compound & space group & functional & magnitude of e²qQ/h at the Li site [MHz] & position of the highest-frequency peak in the lithium NQR spectrum [MHz] & principal EFG component V$_{zz}$ at the Zn site [×10²¹ V/m²] & η$_Q$(Zn) & magnitude of e²qQ/h at the Zn site [MHz] & position of the highest-frequency peak in the zinc NQR spectrum [MHz] \\
\hline
rhombohedral F$_8$Li$_3$Na$_3$Zn & R$\bar{3}$m & r2SCAN & 0.041 & 0.021 & 1.50 & 0.00 & 4.41 & 1.32 \\